Calculations on an O atom (bonded to 3 Ga; 3.14 Å from the defect) at interstitial H (charge +1; as a hydroxyl; nearest metals Ga at 2.5 Å, Zn at 2.5 Å, Zn at 2.5 Å, Zn at 2.6 Å and Ga at 3.0 Å) in amorphous InGaZnO4 with DFT-r2SCAN (remark: not checked against measurements; a learned potential made the glass; without the cell's charged background, about 0.2 eV higher per unit of positive charge; with the core hole its sign may differ) yield an O 1s XPS binding energy shift (initial-state approximation) referenced to the mean of all O sites in the defect-free film of 0.60 eV and a defect-induced initial-state shift in the O 1s binding energy of the same atom of 0.14 eV.